| crystal | system | functional | remark | bond length d(O-C) [Å] | smallest hydrogen–acceptor separation in hydrogen bonds donated to this atom by oxygen [Å] | height relative to the topmost heavy atom of the surface before adsorption [Å] |
|---|---|---|---|---|---|---|
| amorphous SiO2 with 4.1 OH groups/nm² | O atom (in a molecule with no bond to the surface; bonded to C; accepting 2 H bonds from O) of intact adsorbed benzaldehyde, adsorbed at an areal density of 0.69/nm² | r²SCAN+rVV10 | one small patch, and a learned potential made the glass; the surface is metastable, as it has a lower form; at best metastable, as a reacted form is lower | 1.23 | 1.70 | -0.1 |